r2SCAN meta-GGA gives one extra Si atom in hexagonal tantalum diboride (P6/mmm) (on a B site, having kicked out the B atom) a magnetic moment of Si of 0 μB, a relaxation volume of 20.3 Å³ and a shortest Si-B distance of 1.93 Å.